Calculated properties

Formula  Symmetry  System  Method  Remark  Result
BN  F-43m  C on B's site next to O on N's site, in its lowest form at each charge  HSE  not checked against measurements  lowest principal value of the elastic dipole (positive if it expands the crystal) (charge -1, Fermi level at the valence band top) -0.7 eV; middle principal value of the elastic dipole (positive if it expands the crystal) (charge -1, Fermi level at the valence band top) 10.8 eV; highest principal value of the elastic dipole (positive if it expands the crystal) (charge -1, Fermi level at the valence band top) 35.4 eV
aminated m-HfO2(001) (3.8 μ-NH2 nm⁻², 3.8 μ-OH nm⁻²)  -  surface O atom (bonded to Hf, and to C of the adsorbate; accepting an H bond from O; 0.6 Å above the adsorbate-free surface's top heavy atom) beside reacted hexafluorobutadiene (split into C4F5 (on O) and F (on Hf)), coverage 0.95 × 10¹⁴ cm⁻²  r²SCAN on r²SCAN+rVV10 geometries  the surface is metastable, as it has a lower form; other products may be lower  Bader charge of O (ground state) -1.24 e; Bader charge of O (with the core hole, counting its charge) -0.73 e
elemental silicon (Si)  -  pair made of a substitutional S impurity and a substitutional Bi impurity, charge 0, spin 1/2, about Cs symmetry, nucleus: Bi with 3 Si at 2.62 Å, part of the defect, 3.82 Å from the atom with the most spin  DD-PBE0 on HSE06 geometries  probably depends on the cell's size  net spin on the atom (in its Voronoi cell) 0.008 electrons
HfB2  P6/mmm  Ag migration by the vacancy mechanism, on Hf's site, paired with a vacancy of Hf  r²SCAN  not checked against measurements; activation energies built on it missed their lab check  migration barrier (within the (001) plane) 5.07 eV; upper bound on the migration barrier (in all three dimensions) 9.02 eV; top of the highest hop in which the guest moves (above the lowest guest-vacancy pair) 0.58 eV
β-gallium sesquioxide  C2/m, monoclinic  pair made of a Ti-on-Ga substitution and a Li-on-Ga substitution, charge 0, spin 1/2, on the Ga site with 4 O at a mean 1.84 Å and the Ga site with 6 O at a mean 2.00 Å, about C1 symmetry, nucleus: Ga with 4 O at 1.83 to 1.86 Å, 3.31 Å from the atom with the most spin  PBEsol on HSE06 geometries  the sign means little, as η is near 1  quadrupole coupling eQVzz/h of ⁶⁹Ga 15.8 MHz
bare GaN(10-10)  -  W atom (in F5W; bonded to 5 F, and to N of the surface) of the adsorbed product of the step WF6 → WF5* + F*, coverage 1.01 per nm²  r²SCAN on r²SCAN+rVV10 geometries  the product may have lower forms; less sure, as electrons probably drifted into a level that the hole pulls down  Bader charge of W (with the core hole, counting its charge) 2.94 e; adsorbate's gain of Bader electrons with the core hole (which overstates the charge transfer) 0.80
cubic yttrium sesquioxide  -  Bi-on-Y substitution, 6-coordinate Y site, mean Y–O bond length 2.28 Å, spin-only moments 0 μB (charge 0) and 1 μB (charge -1)  r²SCAN  one charge is never the lowest (negative U); such energies were too low in their lab check  vertical photoionization energy (electron release from charge -1) 1.92 eV
an antiparallel bilayer of GaSe-type AlS on HfS2 in AbC BaaB stacking  -  sites lettered from the bottom, anions in capitals, strained to a common lattice  LDA  not checked against measurements  energy relative to AbC AccA stacking 19.03 meV per unit cell; interlayer spacing between the facing atomic planes 3.024 Å; electrostatic potential step (vacuum above minus below) 16.7 mV; interlayer shear mode of rigid layers 13.3 cm-1; interlayer breathing mode of rigid layers 35.4 cm-1
In-Zn-O in the amorphous phase (In:Zn at. ratio 2:1)  -  O atom (of those within 4 Å) whose 1s level changes most at an O vacancy holding two H (charge 0)  HSE06 ΔSCF on r²SCAN geometries  not checked against measurements; a learned potential made the glass; some sites aren't minima in HSE06; some sites include a lasting rearrangement of the glass  core-level O 1s binding-energy shift (relative to its element's mean in the defect-free film, mean over 8 sites) -0.28 eV; core-level O 1s binding-energy shift (relative to its element's mean in the defect-free film, lowest of 8 sites) -0.87 eV; core-level O 1s binding-energy shift (relative to its element's mean in the defect-free film, highest of 8 sites) 0.36 eV; scatter (1σ) of the core-level O 1s binding-energy shift (over 8 sites) 0.40 eV
α-quartz germanium(IV) oxide  -  pair made of an Y-on-Ge substitution and a F-on-O substitution, net charge 0 e  r²SCAN  -  Bader charge of O (one atom 4.3 Å from the defect's centre) -1.26 e
surface reaction CH3CH(CH3)OH_ads → CH3CH(CH3)O_ads + H_ads on Ru(0001) with 2.9 × 10¹⁴ cm⁻² of preadsorbed CH2CHCH2  -  supercell area of 1.02 nm²  optB88-vdW//rev-vdW-DF2  the same calculation in rev-vdW-DF2 missed its lab check on clean surfaces' barriers; it binds differently on the clean surface  energy of the transition state less that on the clean surface, both relative to the gas -0.06 eV
rutile titanium(IV) oxide  P42/mnm, tetragonal  Ir-on-Ti substitution, μ_tot(q = 0) = 1 μB, μ_tot(q = -1) = 0 μB  HSE  depends on the cell's size; such values missed their lab check  emission width at 0 K (electron capture at charge 0) 0.43 eV
ordered Ga0.5Al0.5Sb  P-4m2, tetragonal  Hf-on-Ga substitution, ordered alloy  r²SCAN+rVV10  -  Bader charge of the Hf atom (defect charge +1) 1.61 e; Bader charge of the Hf atom (defect charge 0) 1.46 e
amorphous indium gallium zinc oxide with an atomic ratio of In:Ga:Zn = 3:2:1  -  Zn atom (bonded to 3 O; to 4 O without the defect; 2.54 Å from the defect) at an O vacancy holding one H (charge +1; as H on metal; the missing O was bonded to 1 Ga and 3 Zn; nearest metals Ga at 1.8 Å, Zn at 2.1 Å, Zn at 2.4 Å, Zn at 2.5 Å and In at 3.2 Å)  r²SCAN  not checked against measurements; a learned potential made the glass; without the cell's charged background, about 0.2 eV higher per unit of positive charge; with the core hole its sign may differ  initial-state Zn 1s binding-energy shift (relative to its element's mean in the defect-free film) 0.49 eV; initial-state Zn 1s binding-energy shift (relative to the same atom without the defect) 0.81 eV
elementary step CH3OH* → CH3O* + H* on O-covered Ir(111) with 9.7 preadsorbed O atoms per nm²  -  supercell area of 1.03 nm²  harmonic transition-state theory on r²SCAN+rVV10//rev-vdW-DF2  the same calculation in rev-vdW-DF2 missed its lab check on clean surfaces' barriers; the barrier may be too high, as the path starts above the reactants' lowest state; the layer rearranges into a higher form than its reference, and a lower one may exist; the search may have missed a lower arrangement of the layer  log10 of the reaction probability per collision from the gas (300 °C, if the layer doesn't block it) -8.8
gas-phase reaction SiH(CH3)3 + CH3CH2OH → SiH(CH3)2(OCH2CH3) + CH4  -  -  CCSD(T)//ωB97X-D3(BJ)  the same calculation in ωB97M-V missed its lab check on activation energies  activation enthalpy at 298 K (from separated reactants, singlet path) 175.5 kJ/mol
single Ag atom adsorbed on Au(111)  -  -  GGA-PBEsol  the same calculation in r2SCAN+rVV10 missed its lab check on metal adatoms  adsorption energy from the free atom (negative if bound) -2.466 eV
CCH2NH2* → CCHNH2* + H* on Co/Si-terminated CoSi2(110)  -  -  harmonic transition-state theory on rev-vdW-DF2  this method missed its lab check on barriers  log10 of the forward rate constant in s⁻¹ (200 °C) 5.1; log10 of the forward rate constant in s⁻¹ (300 °C) 6.6; log10 of the forward rate constant in s⁻¹ (400 °C) 7.7; log10 of the backward rate constant in s⁻¹ (300 °C, per site at unit coverages) 5.9
clean MgO(100)  -  ligand transfer O* + TaF5 → O-TaF4* + F*, which hands F to a top Mg atom (originally bonded to 5 O), 1.41 nm² supercell  ωB97M-V//r²SCAN+rVV10  not checked against measurements; a higher saddle may lie on the way; a lower path may exist; the saddle may be that of another motion  activation barrier (from the adsorbed state) 2.82 eV; transition-state energy (relative to the separated reactants) -0.49 eV; reverse barrier 0.11 eV
SiO2 (amorphous, dried, strained and exposed Si, free OH: 1.4/nm²)  -  N atom (bonded to 2 C and Zr; one of 2 alike) of intact adsorbed Zr(NMe2)4, coverage 0.69 × 10¹⁴ cm⁻²  PBEsol ΔSCF on r²SCAN+rVV10 geometries  its lab check passed, but had no case like this; one small patch, and a learned potential made the glass; the surface is metastable, as it has a lower form  core-level N 1s binding energy (from the vacuum level of the adsorbate-free surface, calibrated to one measured line) 404.49 eV
the reaction Rh(C2H4)2(acac)* → Rh(CH3C(O)CHC(CH2)O)(C2H4)2* + H* on Rh(211) precovered with 11.2 H per nm²  -  1.78 nm² cell, acac: acetylacetonate  harmonic transition-state theory on optB88-vdW//rev-vdW-DF2  the same calculation in rev-vdW-DF2 missed its lab check on clean surfaces' barriers; any barrier to entering the layer is left out; may be too fast, as any rise to the separated fragments isn't counted  log10 of the reaction probability per collision from the gas (300 °C, if the layer doesn't block it) 0.0
reaction Ru(cyclo[C(CH2CH2)CHCHCHCH])(EtCp)* → Ru(EtCp)* + cyclo[C(CH2CH2)CHCHCHCH]* on Al/Ru-terminated RuAl(110)  -  -  harmonic transition-state theory on rev-vdW-DF2  this method missed its lab check on barriers; an adsorbate's ring lies on the surface, and has nearly left its metal  log10 of the forward rate constant in s⁻¹ (200 °C) 6.7; log10 of the forward rate constant in s⁻¹ (300 °C) 7.9; log10 of the forward rate constant in s⁻¹ (400 °C) 8.7
F-for-O substitution in amorphous In-Ga oxide with 3 In to every 1 Ga  -  original O-site coordination: 1 Ga + 3 In at 1.95, 2.14, 2.26 and 2.45 Å, respectively  r²SCAN  a learned potential made the glass; not checked against measurements; one site in one model; includes a lasting rearrangement of the glass  Fermi level, counted upwards from the conduction band minimum, at which the ion takes two electrons and parts into a neutral O vacancy and a distant ion (charge +1) 1.11 eV
FSG (SiOF) with 7 at.% F (modeled as Si36F8O68)  -  reaction Si-O + H2S → Si-SH + H-O of one molecule with one Si-O bond, product state for one 1.63 Å Si–O bond chosen for a low-energy transition state, attacked Si bonded to 4 O, leaving O bonded to 2 Si with a bond angle of 132°  r²SCAN+rVV10  the glass is a bond-switching model  Bader charge of the attacked Si 3.13 e; Bader charge of the leaving O -1.48 e; Bader charge of the molecule's S -0.62 e; Bader charge of the transferred H 0.68 e
2H-MoSe2  P63/mmc  Ni on Mo's site  r²SCAN+rVV10 with HSE06 band edges  this method missed its lab check  highest stable charge 1 e
amorphous indium gallium zinc oxide with an atomic ratio of In:Ga:Zn = 3:1:2  -  O atom (bonded to 2 In and 2 Zn; 3.80 Å from the defect) at an O vacancy holding two H (charge +2; as one H on metal and a hydroxyl; the missing O was bonded to 4 In; nearest metals In at 2.1 Å, In at 2.3 Å, In at 2.3 Å, In at 2.6 Å and Ga at 3.5 Å)  HSE06 on r²SCAN geometries  such values missed their lab check; a learned potential made the glass  quadrupole coupling C_Q of ¹⁷O 2.58 MHz
In-Zn-O in the amorphous phase (In:Zn at. ratio 5:1)  -  O atom (bonded to 3 In; 2.95 Å from the defect) at interstitial H (charge -1; as H on metal; nearest metals In at 1.9 Å, In at 2.0 Å, In at 2.9 Å, In at 3.1 Å and In at 3.3 Å)  r²SCAN  not checked against measurements; a learned potential made the glass; usually not the lowest form at this charge; includes a lasting rearrangement of the glass; without the cell's charged background, about 0.2 eV higher per unit of positive charge; with the core hole its sign may differ  initial-state O 1s binding-energy shift (relative to its element's mean in the defect-free film) -0.32 eV; initial-state O 1s binding-energy shift (relative to the same atom without the defect) 0.02 eV
amorphous indium gallium zinc oxide with an atomic ratio of In:Ga:Zn = 1:1:4  -  nearest metal to an H on metal at an O vacancy holding one H (charge -1; with two electrons trapped on metals)  HSE06 ΔSCF on r²SCAN geometries  not checked against measurements; a learned potential made the glass; without the cell's charged background, about 0.2 eV higher per unit of positive charge; most sites may ionize in a larger cell; some sites include a lasting rearrangement of the glass; most sites are probably less stable than at charge +1  core-level Ga 2p binding-energy shift (relative to its element's mean in the defect-free film, mean over 5 sites where that is Ga) 0.03 eV; core-level Ga 2p binding-energy shift (relative to its element's mean in the defect-free film, lowest of 5 sites where that is Ga) -0.32 eV; core-level Ga 2p binding-energy shift (relative to its element's mean in the defect-free film, highest of 5 sites where that is Ga) 0.24 eV; core-level Zn 2p binding-energy shift (relative to its element's mean in the defect-free film, mean over 16 sites where that is Zn) 0.15 eV; core-level Zn 2p binding-energy shift (relative to its element's mean in the defect-free film, lowest of 16 sites where that is Zn) -0.57 eV; core-level Zn 2p binding-energy shift (relative to its element's mean in the defect-free film, highest of 16 sites where that is Zn) 0.60 eV
Al(C2H5)3 on the Al/Rh-terminated (110) surface of RhAl at an initial C2H5 coverage of 4.0 nm⁻²  -  supercell area of 1.01 nm²  r²SCAN+rVV10//rev-vdW-DF2  the same calculation in rev-vdW-DF2 missed its lab check on clean surfaces; it may split as it lands  adsorption energy (negative if bound) -1.41 eV; change in adsorption energy from the clean surface (positive if weaker) 0.58 eV
amorphous InGaZnO4 surface with 6.9 OH groups per nm²  -  gain peak (mostly the symmetric C-H stretch of CH2 bonded to C and O) in the infrared difference spectrum (after less before, reacting groups only, field normal to the surface, 20 cm-1 line width) of the step O-H* + Si(OEt)4 → O-Si(OEt)3* + EtOH, 1.2 nm² surface cell  r²SCAN+rVV10  not checked against measurements; one small patch, and a learned potential made the glass; the product may have lower forms  infrared intensity gained (per cell, as that of one line of the same height) 21 km/mol
aqueous H2O2/HF oxidation of the edge SiH(OH)-Si bond on an H-terminated Si10 cage representing Si(100)  -  3 additional explicit water molecules, 1 M preassociated etchant, stepwise oxidation  r²SCAN-D4/SMD//B3LYP-D4  this method missed its lab check  Gibbs energy barrier at 25 °C (largest rise from the reactants or any minimum reached first) 52.6 kJ/mol; log10 of the Eyring rate per bond in s⁻¹ (25 °C, 1 mol/L of preassociated etchant) 3.6
In-Zn-O in the amorphous phase (In:Zn at. ratio 1:3)  -  Zn atom (bonded to 3 O and 1 H; to 4 O without the defect; 1.75 Å from the defect) at an O vacancy with one H 3.2 Å away (charge -1; as H on metal; the missing O was bonded to 4 Zn; the metals nearest to the vacant site are Zn at 1.5 Å, Zn at 1.6 Å, Zn at 2.0 Å, Zn at 2.7 Å and Zn at 3.2 Å)  HSE06 on r²SCAN geometries  such values missed their lab check; a learned potential made the glass; it may ionize in a larger cell; metals trap two of the electrons, and in HSE06 such forms are almost never as stable as charge +1  quadrupole coupling C_Q of ⁶⁷Zn 22.7 MHz